At the PBE level, rhombohedral CSi$_5$N$_8$ in R$\bar{3}$m, #166 shows a volumetric mass density of 3.834 g/cm^3, a mean distance to the closest neighbouring atom of 1.800 angstrom, a unit-cell edge length a of 5.467 angstrom, a length of lattice vector c of 13.28 angstrom and a ⟨d$_{NN}$⟩ (C site, 6-fold coordination) of 1.829 angstrom.

At the PBE+D3(BJ) level, trigonal Na$_2$ZnSiSe$_4$ in P$\bar{3}$m1, #164 shows a volumetric mass density of 3.913 g/cm^3, a mean distance to the closest neighbouring atom of 2.584 angstrom, a unit-cell edge length a of 3.673 angstrom, a length of lattice vector c of 16.54 angstrom and a ⟨d$_{NN}$⟩ (Na site, 2-fold coordination) of 2.691 angstrom.

According to r2SCAN, rock-salt VN in Fm-3m has a volumetric mass density of 6.232 g/cm^3, a mean distance to the closest neighbouring atom of 2.053 angstrom, a unit-cell edge length a of 4.106 angstrom and a ⟨d$_{NN}$⟩ (V site, 6-fold coordination) of 2.053 angstrom. In the lab, it shows a density of 6.13 g/cm³ (face-centred cubic) and a = 4.13 Å (NaCl type).

According to PBE, hexagonal NbSiC$_2$ in P6$_3$mc, #186 has a volumetric mass density of 4.836 g/cm^3, a mean distance to the closest neighbouring atom of 1.967 angstrom, a unit-cell edge length a of 3.225 angstrom, a length of lattice vector c of 11.06 angstrom and a ⟨d$_{NN}$⟩ (Nb site, 4-fold coordination) of 2.090 angstrom.

At the PBEsol level, tetragonal CuIn in P4/mmm, #123 (started as Cmmm) shows a volumetric mass density of 8.868 g/cm^3, a mean distance to the closest neighbouring atom of 2.817 angstrom, a unit-cell edge length a of 3.005 angstrom, a length of lattice vector c of 3.698 angstrom and a shortest Cu–X distance (X any atom) of 2.817 angstrom.

At the r2SCAN level, cubic Nb$_2$Cd$_3$P$_4$ in P$\bar{4}$3m, #215 shows a volumetric mass density of 5.397 g/cm^3, a mean distance to the closest neighbouring atom of 2.510 angstrom, a unit-cell edge length a of 5.839 angstrom and a ⟨d$_{NN}$⟩ (P site, 5-fold coordination) of 2.540 angstrom.

At the r2SCAN level, rock-salt HgTe in Fm-3m shows a volumetric mass density of 9.615 g/cm^3, a mean distance to the closest neighbouring atom of 3.049 angstrom, a unit-cell edge length a of 6.098 angstrom and a shortest Hg–X distance (X any atom) of 3.049 angstrom. In experiments on HgTe (zincblende, F-43m), the density is 8.12 g/cm³ (calculated from unit cell).

According to PBE, orthorhombic Hf$_2$VMoSi$_4$ in Pmmm, #47 has a volumetric mass density of 8.191 g/cm^3, a mean distance to the closest neighbouring atom of 2.571 angstrom, a unit-cell edge length a of 3.659 angstrom, a unit cell dimension b of 4.565 angstrom, a length of lattice vector c of 7.479 angstrom and a ⟨d$_{NN}$⟩ (V site, 4-fold coordination) of 2.504 angstrom.

At the PBE level, As4Ga3AlN8 in P-4 shows a volumetric mass density of 5.216 g/cm^3, a mean distance to the closest neighbouring atom of 1.928 angstrom, a unit-cell edge length a of 4.388 angstrom, a length of lattice vector c of 10.71 angstrom and a ⟨d$_{NN}$⟩ (As site, 4-fold coordination) of 2.193 angstrom.

At the PBE level, ilmenite-type LiTaO3 in R-3 shows a volumetric mass density of 6.781 g/cm^3, a mean distance to the closest neighbouring atom of 1.973 angstrom, a unit-cell edge length a of 5.258 angstrom, a length of lattice vector c of 14.48 angstrom and a ⟨d$_{NN}$⟩ (Ta site, 3-fold coordination) of 1.926 angstrom. When LiTaO3 (3m, R3c) is measured, the density is 7.45 g/cm³ (single crystal).

At the r2SCAN level, CaTeO4 in Cmcm shows a volumetric mass density of 4.200 g/cm^3, a mean distance to the closest neighbouring atom of 1.900 angstrom, a unit-cell edge length a of 7.448 angstrom, a unit cell dimension b of 6.717 angstrom, a length of lattice vector c of 7.323 angstrom and a ⟨d$_{NN}$⟩ (Te site, 4-fold coordination) of 1.817 angstrom.

According to PBE, hexagonal YCo$_3$AlSi in P6/mmm, #191 has a volumetric mass density of 6.243 g/cm^3, a mean distance to the closest neighbouring atom of 2.424 angstrom, a unit-cell edge length a of 5.241 angstrom and a length of lattice vector c of 7.175 angstrom.